| Formula | Space group | Case | Functional | Work function [eV] |
|---|---|---|---|---|
| Al6WTi | P4/mmm, #123 | (112) surface plane | r²SCAN | 4.38 |
| Sb4TeS2 | R-3m | (10-11) surface | optB88-vdW | 4.83 |
| CsCl-type PdHf | - | (100) surface plane | LDA | 4.76 |
| Tb3Se2 | R-3m, #166 | (01-18) surface plane | r2SCAN+rVV10 | 2.84 |